{"compound": "Cs₂RuBr₂Cl₄", "space_group": "I4/mmm, No. 139", "method": "DFT-r2SCAN", "remark": "doubtful: the cell and its end members may not have kept one structure", "Cs₂RuBr₆–Cs₂RuCl₆ mixing energy (Fm-3m endmembers as reference) [meV per atom]": -3.583}